Calculated properties

With r2SCAN meta-GGA, we obtain for Li<sub>2</sub>N<sub>5</sub>Ta<sub>3</sub> (C2/m) a density of 10.49 g/cm³, an energy above competing phases of 20 meV/atom, a cohesive energy of 6.39 eV/atom and a states at Fermi level of 0.15 per eV per atom.